DFT results

Pt₄CuAgGa₂ in Cmmm
functional: rev-vdW-DF2
remark: doubtful: the cell and its end members may not have kept one structure
energy of mixing ΔE_mix (reference states: Pt₂CuGa and Pt₂AgGa, both in space group I4/mmm): 9.673 meV per atom